{"formula": "gas-phase silylation Cu(dmap)2 + SiH2Cl2 → Cu(SiHCl2)(dmap) + Hdmap", "case": "Hdmap: 1-dimethylamino-2-propanol, dmap: 1-dimethylamino-2-propoxide", "xc": "ωB97X-D3(BJ)", "transition-state entropy at 298 K and 1 bar (relative to the separated reactants, doublet path, step 1 of 2) [J/(mol K)]": -179.7, "zero-point contribution to the transition-state enthalpy (relative to the separated reactants, doublet path, step 1 of 2) [kJ/mol]": -3.3}
{"formula": "ligand exchange Ta(N(CH₃)₂)5 + SiH₂Cl₂ → TaH(N(CH₃)₂)4 + SiHCl₂N(CH₃)₂ in the gas phase", "xc": "ωB97X-D3(BJ)", "entropy change at 298 K and 1 bar from the separated reactants to the singlet activated complex of step 1 of 2 [J/(mol K)]": -203.8, "zero-point energy contribution to the transition-state enthalpy relative to the separated reactants (singlet pathway, step 1 of 2) [kJ/mol]": 10.3}